Calculated properties

r2SCAN+rVV10 predicts that a Si atom (in C4H11O2Si; bonded to 2 O and C, and to O of the surface) of the adsorbed product of the step O-Si(nPr)(OMe)2* + H2O → O-Si(nPr)(OH)(OMe)* + MeOH (earlier: Si(nPr)(OMe)3 binds at O-H and loses OMe as MeOH) on α-cristobalite SiO2(101) with 4.9 single silanols per nm² (coverage 0.61 per nm²) (remark: the product may have lower forms) has a bond length d(Si-O) of 1.64 Å, a bond length d(Si-C) of 1.85 Å, a Si(adsorbate)-O(surface) bond distance of 1.63 Å and a height relative to the topmost heavy atom of the surface before adsorption of 1.1 Å.